Computed values

Calculations on a pair made of a substitutional Ge atom and interstitial Cr in diamond cubic silicon (charge +1, spin 5/2, about C2v symmetry, nucleus: Si with 4 Si at 2.35 to 2.42 Å and 1 Cr at 2.74 Å, 2.74 Å from the atom with the most spin) with HSE06 (remark: the isotropic part lacks core polarization) yield a ²⁹Si isotropic hyperfine coupling constant of 1.67 MHz and a b(²⁹Si) (A∥ = a + 2b) of -1.45 MHz.